Q: What does r2SCAN+rVV10 give for KGeBr<sub>3</sub> in P2<sub>1</sub>3?
A: The calculated density is 3.22 g/cm^3, the energy relative to competing phases is 36 meV atom⁻¹ and the crystal binding energy relative to isolated atoms is 3.01 eV/atom.

Task: estimate the r2SCAN+U result for FeKO<sub>2</sub> in R-3m.
Answer: calculated density 4.21 g/cm^3

Q: What does r²SCAN give for Mo<sub>2</sub>K<sub>3</sub>NF<sub>6</sub> in I4/mmm?
A: The calculated density is 3.84 g/cm^3, the energy relative to competing phases is 265 meV atom⁻¹ and the crystal binding energy relative to isolated atoms is 4.24 eV/atom.

Task: estimate the r²SCAN result for antiperovskite Sc3AlC in Pm-3m.
Answer: calculated density 3.16 g/cm^3, energy relative to competing phases -145 meV atom⁻¹, crystal binding energy relative to isolated atoms 5.35 eV/atom and Fermi-level density of states 0.09 per eV per atom

Task: estimate the r²SCAN result for NbPbSe<sub>3</sub> in Pma2.
Answer: calculated density 6.72 g/cm^3, energy relative to competing phases 47 meV atom⁻¹, crystal binding energy relative to isolated atoms 4.19 eV/atom and Fermi-level density of states 0.38 per eV per atom

Task: estimate the r²SCAN result for SrSO<sub>4</sub> in I4<sub>1</sub>/a.
Answer: calculated density 3.98 g/cm^3 and crystal binding energy relative to isolated atoms 5.07 eV/atom
In the lab, SrSO4 (phase not stated) shows a density of 3.96 g/cm³ (orthorhombic).

Q: What does r²SCAN give for Mg<sub>3</sub>CaTe<sub>4</sub> in P-43m?
A: The calculated density is 3.57 g/cm^3, the energy relative to competing phases is 96 meV atom⁻¹ and the crystal binding energy relative to isolated atoms is 3.22 eV/atom.

Q: What does r²SCAN give for Cu<sub>9</sub>Cs<sub>10</sub>Br<sub>6</sub>Cl<sub>14</sub> in Cmm2?
A: The calculated density is 3.46 g/cm^3, the energy relative to competing phases is 29 meV atom⁻¹ and the crystal binding energy relative to isolated atoms is 3.15 eV/atom.